crystal & symmetry & system & theory & remark & result \\
\hline
thallium sodium chloride TlNaCl₂ & P4/mmm & - & revPBE & - & average volume per atom 27 Å³ per atom \\
cesium molybdenum lithium fluoride Cs₂MoLiF₆ & Fm3̄m & - & MACE-MPA-0 (machine-learned potential) & - & average volume per atom 18 Å³ per atom \\
titanium niobium nitride TiNbN₂ & C2/m & uniaxial strain ε = -0.8% along [100] & PET-OMAD-S (machine-learned potential) & - & average volume per atom 10 Å³ per atom \\
cadmium mercury telluride CdHgTe₂ & P3m1 & P3m1-ordered, unlike-pair fraction 50% & SCAN & doubtful: it includes the strain energy of another functional's geometry & energy relative to the P3m1 ordering with 38% unlike pairs 0.688 meV atom⁻¹ \\
Al3P2As & Cc & - & DFT (PBEsol) & - & hole effective mass (harmonic mean over directions) 0.311 mₑ; Hill shear modulus 43.58 GPa; VRH-averaged elastic modulus E 111.0 GPa; highest Γ-point phonon frequency of the simulation cell 429.9 cm^-1; energy relative to the Imm2 ordering -0.376 meV atom⁻¹ \\
Cd₅Se₂Te₃ & I4̄m2 & +1.2% [110]/[001] shear strain & bond-order (force field) & - & E_strain 0.328 meV atom⁻¹; shearing stress 0.276 GPa \\
manganese indium oxide MnIn₂O₄ & Fd3̄m & - & hybrid DFT (HSE06) & - & computed smallest direct gap 2.206 eV; maximum local spin moment 4.105 Bohr magnetons \\
MgSr₂TeO₆ & Fm3̄m & using the MgBa₂TeO₆ cell parameters & DFT (PBE) & doubtful & hole effective mass (harmonic mean over directions) 1.201 mₑ \\